First-principles data

La2OsC2 (space group Pnma, #62) was studied in r²SCAN, where its total magnetic moment per atom equals 0.0 μB per atom.
NaCuS (space group Cmme, #67) was studied in HSE, where its total magnetic moment per atom equals 0.0 μB per atom.
Within r2SCAN+rVV10, Sr2CuAlO4 (space group Fmm2, #42) is found to have a total magnetic moment per atom of 0.0 μB per atom.
Within r2SCAN+rVV10, KFeF4 (space group Cmc21, #36) is found to have a total magnetic moment per atom of 0.0 μB per atom.